DFT results

cubic LiHfIrGe (No. 216) by HSE06 → lowest Γ-point phonon frequency excluding acoustic modes (imaginary reported as negative) 167.7 cm⁻¹